Computed values

trigonal C₃Ge₂Sn₅ [P3m1] / PET-MAD-S 1.6 (machine-learned potential) / Hill shear modulus 41.93 GPa / Young's modulus (Voigt–Reuss–Hill average) 107.3 GPa / elastic constant C11 131.9 GPa / elastic constant C12 47.48 GPa / elastic constant C13 49.56 GPa / elastic constant C33 179.2 GPa
rhombohedral Bi₃CaFe₃O₁₂Ti [R3] / MACE-MPA-0 (machine-learned potential) / Hill shear modulus 49.76 GPa / Young's modulus (Voigt–Reuss–Hill average) 128.8 GPa / elastic constant C11 226.5 GPa / elastic constant C12 113.5 GPa / elastic constant C13 46.00 GPa / elastic constant C33 136.1 GPa